ωB97M-V/SMD//B3LYP-D4 predicts that breaking of the Al–N bond in the AlN model compound Al(OH)₂(H₂O)-NHAl(OH)₂(H₂O) by ethanoic acid under aqueous conditions (pathway with the entering group first bound to the metal, at 1 M etchant with 3 more explicit waters) (remark: this method missed its lab check; rough, as its top isn't a saddle; the metal has fewer neighbors than in many solids, so may react far more easily than its film; the metal may hold too few waters; ωB97M-V's barriers on metals are below measured ones; forms with a further bridge, which can be much lower, were left out) has an in vacuo electronic energy contribution to the free energy of activation at 25 °C of 70.4 kJ mol⁻¹, a contribution of implicit solvation to the free energy of activation at 25 °C of -11.8 kJ mol⁻¹, a zero-point component ΔE_ZPE of the Gibbs activation energy at 25 °C of -7.5 kJ mol⁻¹, a ΔH_therm contribution to ΔG‡(25 °C) of 1.5 kJ mol⁻¹ and an entropy term (-TΔS) of the free energy barrier at 25 °C of -4.1 kJ mol⁻¹.
ωB97M-V/SMD//B3LYP-D4 predicts that the wet-etch step in which HCl in water breaks the W-O bond of the WO₃ cluster model WO₂(OH)-OWO₂OH (1 M pre-complexed etchant, +3 explicit H2O, new metal-ligand bond forms first) (remark: this method missed its lab check; the metal has fewer neighbors than in many solids, so may react far more easily than its film; the metal may hold too few waters; ωB97M-V's barriers on metals are below measured ones; forms with a further bridge, which can be much lower, were left out) has an in vacuo electronic energy contribution to the free energy of activation at 25 °C of -27.3 kJ mol⁻¹, a contribution of implicit solvation to the free energy of activation at 25 °C of 78.0 kJ mol⁻¹, a zero-point component ΔE_ZPE of the Gibbs activation energy at 25 °C of -6.4 kJ mol⁻¹, a ΔH_therm contribution to ΔG‡(25 °C) of -2.0 kJ mol⁻¹ and an entropy term (-TΔS) of the free energy barrier at 25 °C of 4.4 kJ mol⁻¹.
ωB97M-V/SMD//B3LYP-D4 gives the aqueous cleavage of the Si-O bond of Si(OSi(OH)3)(OH)2-OSi(OH)3 (a cluster model of SiO2) by water (helped by H3PO4) (3 further explicit waters, etchant at 1 mol/L, associative path) (remark: this method missed its lab check) an in vacuo electronic energy contribution to the free energy of activation at 25 °C of -48.6 kJ mol⁻¹, a contribution of implicit solvation to the free energy of activation at 25 °C of 47.3 kJ mol⁻¹, a zero-point component ΔE_ZPE of the Gibbs activation energy at 25 °C of 10.0 kJ mol⁻¹, a ΔH_therm contribution to ΔG‡(25 °C) of -9.5 kJ mol⁻¹ and an entropy term (-TΔS) of the free energy barrier at 25 °C of 79.7 kJ mol⁻¹.
ωB97M-V/SMD//B3LYP-D4 predicts that Si-O bond hydrolysis in Si(OH)₃-OPO(OH)₂ (cluster model of phosphosilicate glass) in water with H₃PO₄ assistance (3 additional explicit water molecules, 1 M etchant, associative mechanism) (remark: this method missed its lab check) has an in vacuo electronic energy contribution to the free energy of activation at 25 °C of 39.8 kJ mol⁻¹, a contribution of implicit solvation to the free energy of activation at 25 °C of -4.0 kJ mol⁻¹, a zero-point component ΔE_ZPE of the Gibbs activation energy at 25 °C of 6.8 kJ mol⁻¹, a ΔH_therm contribution to ΔG‡(25 °C) of -3.8 kJ mol⁻¹ and an entropy term (-TΔS) of the free energy barrier at 25 °C of 8.7 kJ mol⁻¹.
ωB97M-V/SMD//B3LYP-D4 predicts that Zr–O bond rupture upon OH⁻ attack on the Zr-silicate model compound Zr(OSiH₃)₂(OH)-OSiH₃ in aqueous media (hydrolytic pathway, 1 M etchant, 3 added explicit waters) (remark: this method missed its lab check; the vibrations don't confirm a saddle; the metal has fewer neighbors than in many solids, so may react far more easily than its film; the metal may hold too few waters; ωB97M-V's barriers on metals are below measured ones; forms with a further bridge, which can be much lower, were left out) has an in vacuo electronic energy contribution to the free energy of activation at 25 °C of 57.9 kJ mol⁻¹, a contribution of implicit solvation to the free energy of activation at 25 °C of -4.6 kJ mol⁻¹, a zero-point component ΔE_ZPE of the Gibbs activation energy at 25 °C of -2.2 kJ mol⁻¹, a ΔH_therm contribution to ΔG‡(25 °C) of -2.8 kJ mol⁻¹ and an entropy term (-TΔS) of the free energy barrier at 25 °C of 5.3 kJ mol⁻¹.
ωB97M-V/SMD//B3LYP-D4 predicts that the Ge-Ge bond oxidation of GeH(GeH₃)(SiH₃)-GeH₃ (SiGe cluster model) by peracetic acid in aqueous solution (etchant conc. 1 M, single-step oxidation, 3 added explicit H₂O) (remark: this method missed its lab check; B3LYP-D4 and ωB97M-V disagree, so the saddle may be misplaced; probably too high, as this functional overestimates saddles with a long O-O bond; ωB97M-V's barriers for Ge and SiGe are far above those from measured etch rates) has an in vacuo electronic energy contribution to the free energy of activation at 25 °C of 142.1 kJ mol⁻¹, a contribution of implicit solvation to the free energy of activation at 25 °C of -34.8 kJ mol⁻¹, a zero-point component ΔE_ZPE of the Gibbs activation energy at 25 °C of -3.0 kJ mol⁻¹, a ΔH_therm contribution to ΔG‡(25 °C) of 6.0 kJ mol⁻¹ and an entropy term (-TΔS) of the free energy barrier at 25 °C of 40.6 kJ mol⁻¹.
ωB97M-V/SMD//B3LYP-D4 gives the aqueous cleavage of the Si-N bond of Si(NH2)2(OH)-NHSiH3 (a cluster model of silicon nitride) by HF (6 further explicit waters, etchant at 1 mol/L, associative path) (remark: this method missed its lab check; probably overstates the barrier, as another protonated group would leave first; ωB97M-V's Si-N barriers are far below those from measured etch rates) an in vacuo electronic energy contribution to the free energy of activation at 25 °C of 40.2 kJ mol⁻¹, a contribution of implicit solvation to the free energy of activation at 25 °C of 6.2 kJ mol⁻¹, a zero-point component ΔE_ZPE of the Gibbs activation energy at 25 °C of -7.2 kJ mol⁻¹, a ΔH_therm contribution to ΔG‡(25 °C) of 1.0 kJ mol⁻¹ and an entropy term (-TΔS) of the free energy barrier at 25 °C of -4.3 kJ mol⁻¹.
ωB97M-V/SMD//B3LYP-D4 gives aqueous Si-N bond scission in SiH(OH)₂-NHSiH₃ (a cluster representing silicon nitride) by H₃PO₄ in the presence of H₃O⁺ (reactants plus 3 explicit H2O, preformed etchant complex conc. 1 M, associative mechanism) (remark: this method missed its lab check; ωB97M-V's Si-N barriers are far below those from measured etch rates) an in vacuo electronic energy contribution to the free energy of activation at 25 °C of -44.8 kJ mol⁻¹, a contribution of implicit solvation to the free energy of activation at 25 °C of 0.1 kJ mol⁻¹, a zero-point component ΔE_ZPE of the Gibbs activation energy at 25 °C of 11.6 kJ mol⁻¹, a ΔH_therm contribution to ΔG‡(25 °C) of -0.7 kJ mol⁻¹ and an entropy term (-TΔS) of the free energy barrier at 25 °C of 54.4 kJ mol⁻¹.
ωB97M-V/SMD//B3LYP-D4 predicts that the aqueous oxidation of the Si-C bond of Si(OH)F2-CH3 (a cluster model of a low-k organosilicate) by H2SO5 (3 further explicit waters, etchant at 1 mol/L, its parts already together, multistep oxidation) (remark: this method missed its lab check; B3LYP-D4 and ωB97M-V disagree, so the saddle may be misplaced; probably too high, as this functional overestimates saddles with a long O-O bond) has an in vacuo electronic energy contribution to the free energy of activation at 25 °C of 128.4 kJ mol⁻¹, a contribution of implicit solvation to the free energy of activation at 25 °C of -16.3 kJ mol⁻¹, a zero-point component ΔE_ZPE of the Gibbs activation energy at 25 °C of -8.8 kJ mol⁻¹, a ΔH_therm contribution to ΔG‡(25 °C) of 0.4 kJ mol⁻¹ and an entropy term (-TΔS) of the free energy barrier at 25 °C of 50.3 kJ mol⁻¹.
ωB97M-V/SMD//B3LYP-D4 predicts that the Ge-Si bond-breaking step in wet etching of SiGe (modeled by the GeH₂(SiH₃)-SiH₃ cluster) by liquid water (1 extra explicit H2O, pure water, direct path, no adduct) (remark: this method missed its lab check; ωB97M-V's barriers for Ge and SiGe are far above those from measured etch rates) has an in vacuo electronic energy contribution to the free energy of activation at 25 °C of 190.7 kJ mol⁻¹, a contribution of implicit solvation to the free energy of activation at 25 °C of -19.0 kJ mol⁻¹, a zero-point component ΔE_ZPE of the Gibbs activation energy at 25 °C of 1.6 kJ mol⁻¹, a ΔH_therm contribution to ΔG‡(25 °C) of -0.7 kJ mol⁻¹ and an entropy term (-TΔS) of the free energy barrier at 25 °C of 34.9 kJ mol⁻¹.
ωB97M-V/SMD//B3LYP-D4 predicts that the aqueous cleavage of the Si-N bond of SiCl(OH)2-NHSiH3 (a cluster model of nitride with leftover Cl) by HF2⁻ (3 further explicit waters, etchant at 1 mol/L, associative path) (remark: this method missed its lab check; a lower path may exist; ωB97M-V's Si-N barriers are far below those from measured etch rates) has an in vacuo electronic energy contribution to the free energy of activation at 25 °C of -25.2 kJ mol⁻¹, a contribution of implicit solvation to the free energy of activation at 25 °C of 20.0 kJ mol⁻¹, a zero-point component ΔE_ZPE of the Gibbs activation energy at 25 °C of 16.8 kJ mol⁻¹, a ΔH_therm contribution to ΔG‡(25 °C) of -2.0 kJ mol⁻¹ and an entropy term (-TΔS) of the free energy barrier at 25 °C of 58.6 kJ mol⁻¹.
ωB97M-V/SMD//B3LYP-D4 gives the cleavage of the Si–N bond of SiF₂-NH in cyclic SiF₂NH(SiH₂NH), a cluster model for silicon nitride, by aqueous OH⁻ (3 additional explicit water molecules, 1 M etchant, associative mechanism) (remark: this method missed its lab check; ωB97M-V's Si-N barriers are far below those from measured etch rates) an in vacuo electronic energy contribution to the free energy of activation at 25 °C of -59.6 kJ mol⁻¹, a contribution of implicit solvation to the free energy of activation at 25 °C of 33.1 kJ mol⁻¹, a zero-point component ΔE_ZPE of the Gibbs activation energy at 25 °C of 8.8 kJ mol⁻¹, a ΔH_therm contribution to ΔG‡(25 °C) of -1.2 kJ mol⁻¹ and an entropy term (-TΔS) of the free energy barrier at 25 °C of 55.7 kJ mol⁻¹.